DFT results

formula	case	theory	remark	initial-state In 1s binding-energy shift (relative to its element's mean in the defect-free film) [eV]	initial-state In 1s binding-energy shift (relative to the same atom without the defect) [eV]
amorphous InGaZnO₄ with a low mass density of 5.53 g cm⁻³	In atom (bonded to 5 O; 3.74 Å from the defect) at interstitial H (charge -1; as a hydroxyl; nearest metals Ga at 2.4 Å, Ga at 2.5 Å, Zn at 2.5 Å, Zn at 2.7 Å and In at 2.9 Å)	r2SCAN meta-GGA	not checked against measurements; a learned potential made the glass; metals trap two of the electrons, and in HSE06 such forms are almost never as stable as charge +1; includes a lasting rearrangement of the glass; without the cell's charged background, about 0.2 eV higher per unit of positive charge; with the core hole its sign may differ	0.32	0.29